| formula | space group | functional | density of states N(E) averaged over approximately EF ± 0.2 eV [states/eV per atom] | mean carrier speed at the Fermi energy [10⁵ m/s] |
|---|---|---|---|---|
| L11 PtPd | R-3m | HSE06 | 1.204 | 4.615 |